Calculated properties

Compound; Symmetry; Case; Method; Maximum p-type thermoelectric figure of merit at 600 K (κ_L scaled from 300 K)
zirconium diiodide (ZrI2); P63/mmc; temperature: 300; derived from AMSET without the carriers' screening of phonons (r²SCAN's bands fitted to HSE06's, with spin-orbit coupling), and from the phonons' Boltzmann equation (r²SCAN+rVV10); 0.76
Na2MgSi; P63/mmc; temperature: 300; derived from AMSET without the carriers' screening of phonons (r²SCAN's bands fitted to HSE06's, with spin-orbit coupling), and from the phonons' Boltzmann equation (r²SCAN+rVV10); 1.16
lutetium yttrium carbide (Lu2Y2C3); I213; temperature: 600, bands: hse06, carriers: holes, doping: 19; derived from AMSET without the carriers' screening of phonons (r²SCAN's bands fitted to HSE06's, with spin-orbit coupling), and from the phonons' Boltzmann equation (r²SCAN); 0.5
copper gold niobium selenide (Cu3Au3Nb2Se8); R3m; temperature: 600, bands: hse06, carriers: holes, doping: 19; derived from AMSET without the carriers' screening of phonons (r²SCAN's bands fitted to HSE06's, with spin-orbit coupling), and from the phonons' Boltzmann equation (r²SCAN); 2.77